First-principles data

When an In atom occupying a Pd lattice site (In_Pd) in ScZr₂PdCu₂Al₃ [Amm2] (site fraction 1/4) is calculated with DFT (PBEsol), the density of states within about 0.4 eV of the Fermi level is 0.599 states/eV per atom.
When a F atom occupying an O lattice site (F_O) (5-fold site) in Sr₂ZnTeO₆ [C2/m] (site fraction 1/24) is calculated with r2SCAN+D3(BJ)-ATM, the substitution energy is 0.01 eV.
When Sb₂TeSe₄ [C2/m] is calculated with rev-vdW-DF2 (remark: doubtful: the cell and its end members may not have kept one structure), the energy of mixing from Sb2Te5 and Sb2Se5 in the C2/m structure is -42.61 meV/atom.
We ran r2SCAN meta-GGA on Ti₂Mo₅(0001) [R3̄m] (thickness t = 12.7 Å) and found that its work function is 3.94 eV.
We ran DFT-LDA on a Sb atom occupying a C lattice site (Sb_C) (site 1 of 3) in Cu₂C₃S₃ [P1̄] (site fraction 1/12) (remark: doubtful: it includes the strain energy of another functional's geometry) and found that its substitution energy is 2.89 eV.
We ran DFT (PBEsol) on the (001) surface of TaCuGe [Pnma] (11.1 Å film) and found that its surface energy is 2.18 J/m2.
We ran SevenNet-l3i5 (machine-learned potential) on KRhTe₂(112̄0) [R3m] (thickness t = 8.2 Å) and found that its surface energy is 0.35 J/m2.
We ran DFT (PBEsol) on the (100) surface of ScPd2In7 [I4/mmm] (4.5 Å film) and found that its work function is 4.27 eV.
When MgHgZn₂S₄ [Cm] is calculated with r2SCAN meta-GGA, the formation energy is -0.94 eV/atom.
When the (110) surface of MnCo2Ga8 [Cmmm] (6.4 Å film) is calculated with HSE06 hybrid DFT, the density of states within about 0.2 eV of the Fermi level is 0.281 states/eV per atom, the spin polarisation near the Fermi level is 7.90 % and the largest spin moment on one atom is 3.569 μB.
We ran HSE06 hybrid DFT on a S atom occupying an O lattice site (S_O) (site 2 of 2) in Na₂TiTeO₆ [R3] (site fraction 1/18) and found that its computed widest gap near the Fermi level is 3.220 eV and its computed gap between filled and empty levels is 3.220 eV.
When a neutral Mg monovacancy (V_Mg) (site 1 of 2) in Mg₇TiH₁₆ [Fm3̄m] (vs. pure elements, 24 atoms/cell) is calculated with rMS-RPBEl, the formation energy is 1.81 eV.
When a S atom occupying an O lattice site (S_O) (site 4 of 4) in haradaite (SrVSi₂O₇) (site fraction 1/28) is calculated with vdW-DF2 (remark: doubtful), the computed widest gap near the Fermi level is 1.462 eV.
When a neutral Si monovacancy (V_Si) (site 1 of 2) in Ba₂ZnSi₃ [Fmmm] (24 atoms per supercell) is calculated with DFT (PBEsol), the density of states within about 0.4 eV of the Fermi level is 0.540 states/eV per atom.
We ran DFT (PBEsol) on LaRuIn(101̄0) [P6̄2m] (thickness t = 12.9 Å) and found that its work function is 2.93 eV.
We ran r2SCAN meta-GGA on a (110) slab of Hf₂RhZn (about 9 Å thick, with iridium in place of the outermost rhodium) and found that its work function is 4.28 eV.
We ran DFT (PBEsol) on a neutral Sb monovacancy (V_Sb) in Ag₂SbAlS₄ [P1] (32 atoms per supercell) and found that its mean outward shift of the defect site's first shell of neighbours is -0.104 Å and its largest shift of a host atom is 1.007 Å.
When a neutral K-on-Ba antisite defect (K_Ba) in KBa₂O₆I [R3̄] (30 atoms per supercell) is calculated with r2SCAN meta-GGA, the mean outward shift of the defect site's first shell of neighbours is 0.059 Å and the largest shift of a host atom is 0.080 Å.
When Ta₂Pt(110) [I4/mmm] (thickness t = 9.9 Å) is calculated with PET-OMAD-S (machine-learned potential), the surface energy is 2.85 J/m2.
When Ag₂Cu₇ [P3̄1m] is calculated with DFT (PBEsol), the elastic constant C33 is 250.5 GPa, the elastic constant C44 is 45.96 GPa, the Poisson's ratio (Hill average) is 0.357, the longitudinal speed of sound in a polycrystal is 4.735 km/s, the transverse speed of sound in a polycrystal is 2.234 km/s and the elastic Debye temperature is 321.4 K.
We ran r2SCAN+D3(BJ) on a neutral Cl monovacancy (V_Cl) in ThOHCl [R3̄m] (32 atoms per supercell) and found that its mean outward shift of the defect site's first shell of neighbours is -0.033 Å and its largest shift of a host atom is 0.114 Å.
We ran MACE-MPA-0 (machine-learned potential) on Sr₂Rh₃Sb₄(110) [Fmmm] (thickness t = 10.3 Å) and found that its surface energy is 0.80 J/m2.
When Sc₃MnNi₂(110) [P4/mmm] (thickness t = 8.8 Å) is calculated with HSE06 hybrid DFT, the magnetic moment is 0.63 μB/atom.
We ran r2SCAN meta-GGA on BaPt₃ [R3̄m] and found that its volume is 24.6 Å³/atom.
We ran DFT (PBEsol) on Ru2Si [Pnma] and found that its volume is 12.9 Å³/atom.
We ran HSE06 hybrid DFT on a neutral As monovacancy (V_As) (site 5 of 5) in In₂Ga₅P₂As₅ [Imm2] (vs. pure elements, 28 atoms/cell) (remark: doubtful: it includes the strain energy of another functional's geometry) and found that its formation energy is 3.24 eV.
We ran HSE06 hybrid DFT on InGa₂BAs₄(112̄0) [R3m] (thickness t = 3.9 Å) and found that its electron affinity is 3.46 eV.
We ran optB88-vdW on a neutral Bi-on-Cu antisite defect (Bi_Cu) in Cs₅CuBi₂ [R3̄m] (vs. pure elements, 32 atoms/cell) (remark: doubtful: it includes the strain energy of another functional's geometry) and found that its formation energy is -0.01 eV.
We ran r2SCAN+SOC on a neutral Sc monovacancy (V_Sc) in Sc₆InN₇ [R3̄] (28 atoms per supercell) (remark: doubtful: the moment doesn't fit the electron count, so bands are partly filled on this k-mesh) and found that its net spin moment of the cell is 1.878 μB, its largest spin moment on one atom is 0.397 μB and its largest orbital moment on one atom, in size is 0.001 μB.
When the (010) surface of Zr3TiO8 [Cmmm] (10.2 Å film) is calculated with r2SCAN meta-GGA, the electron affinity is 5.01 eV.
We ran DFT (PBEsol) on TiC2O6 [P21/c] and found that its computed widest gap near the Fermi level is 1.861 eV and its computed gap between filled and empty levels is 1.861 eV.
When V₂W₃N₅ [P6̄m2] is calculated with HSEsol, the density of states within about 0.4 eV of the Fermi level is 0.316 states/eV per atom.